Computed values

r²SCAN on HSE06 geometries predicts that the Al-W pair (Al_Zr–W_Hf) in ordered Hf0.5Zr0.5O2 (Pc, No. 7) (polar orthorhombic phase, Hf and Zr in alternate (001) planes, charge +2, spin 1/2, about C1 symmetry, nucleus: Zr with 7 O at 2.05 to 2.53 Å, 2.53 Å from the atom with the most spin) has a quadrupole coupling eQVzz/h of ⁹¹Zr of -37.5 MHz and a net spin on the atom (in its Voronoi cell) of -0.004 electrons.

PBEsol on HSE06 geometries gives Ru at the Zr position in monoclinic ZrO2 (charge -3, spin 1/2, about C1 symmetry, nucleus: Zr with 7 O at 1.98 to 2.30 Å, 3.65 Å from the atom with the most spin) (remark: not checked against measurements; this charge is never the stable one; the sign means little, as η is near 1) a quadrupole coupling eQVzz/h of ⁹¹Zr of -34.4 MHz.

r²SCAN on HSE06 geometries gives the C-Zr pair (C_O–Zr_Al) in alpha-Al2O3 (charge 0, spin 1/2, about C1 symmetry, nucleus: Zr with 5 O at 2.00 to 2.18 Å and 1 C at 2.04 Å, part of the defect, 2.04 Å from the atom with the most spin) a quadrupole coupling eQVzz/h of ⁹¹Zr of 19.4 MHz and a net spin on the atom (in its Voronoi cell) of 0.080 electrons.